Calculations on a sheet of NiClBr with PBEsol (remark: doubtful) yield an ionization potential of 5.74 eV.

Calculations on a 2D sheet of SnS<sub>2</sub> with MS2 yield an ionization potential of 7.06 eV.

With PBEsol, we obtain for ZrTa<sub>5</sub>C<sub>6</sub> (space group P-3m1, No. 164) a formation energy of -0.74 eV per atom.

With PBE, we obtain for Li<sub>2</sub>ZrTeO<sub>6</sub> (space group R3, No. 146) (+1.6% biaxial strain in the (0001) plane) a lattice constant a of 5.307 Å, a lattice constant c of 13.86 Å, a density of 4.843 g/cm³, a mean distance to the nearest neighbour of 1.985 Å, a shortest distance from Li to its first shell of neighbours of 2.051 Å and a longest distance from Li to its first shell of neighbours of 2.059 Å. Experiment gives unstrained Li2ZrTeO6 (R3) a = 5.172, c = 13.847 Å (X-ray diffraction).